gaseous Ti(NMe2)3, name: tris(dimethylamido)titanium; binary-encounter-Bethe (BEB) theory on Hartree-Fock orbitals with an ωB97M-V threshold (remark: not checked against measurements); total electron ionization cross section at 8 eV 0.224 Å²; total electron ionization cross section at 10 eV 0.814 Å²; total electron ionization cross section at 12 eV 1.86 Å²